First-principles data

amorphous SiO₂ bearing 1.4 free OH groups per nm², reaction Si* + SnCl4(g) → [1 Sn in Si's place]* + SiCl4(g) at a top Si atom (originally bonded to 4 O), 1.45 nm² cell by ωB97M-V//r2SCAN+rVV10 (remark: not checked against measurements; another Si also takes a fifth neighbour, which the equation doesn't show; one patch of a glass that a learned potential made; the site is in a strained three-membered ring; the surface is metastable, as it has a lower form) => reaction energy of the conversion 2.39 eV
pristine CaO(100) surface, reaction Ca* + NbF5(g) → [1 Nb in Ca's place, with 3 F adsorbed]* + CaF2(g) at a top Ca atom (originally bonded to 5 O), 1.37 nm² cell by rev-vdW-DF2//r2SCAN+rVV10 (remark: not checked against measurements) => reaction energy of the conversion -1.63 eV